Computed values

Within r2SCAN+rVV10, C<sub>6</sub>H<sub>6</sub>ClCuNO<sub>3</sub> (space group P-1) is found to have a formation energy of -0.45 eV/atom.